Formula  Space group  Theory  Wavenumber of the lowest-lying optical phonon at the Brillouin zone centre (negative if imaginary) [1/cm]
lithium manganese cobalt arsenide Li₂MnCoAs₂  P4̄m2, #115  PET-OMat-S (machine-learned potential)  117.8
TaNbN2  P-6m2  LDA  186.8
Al₄GeO₈  C2/m, #12  SevenNet-l3i5 (machine-learned potential)  161.2
intermetallic Ti₃GaAl₂  P2/m, #10  MACE-MPA-0 (machine-learned potential)  118.2